Calculated properties

(101) surface of α-cristobalite SiO$_{2}$ with a single-silanol density of 4.9 nm⁻², C atom (bonded to 3 H and Al; one of 2 alike) of intact adsorbed AlMe2(OiPr), coverage 0.61 per nm² by r2SCAN+rVV10 -> length of the shortest carbon–hydrogen bond 1.09 Å, longest C–H bond length 1.10 Å, r(C-Al) 1.95 Å, height along the surface normal, measured from the adsorbate-free slab's topmost heavy atom 1.2 Å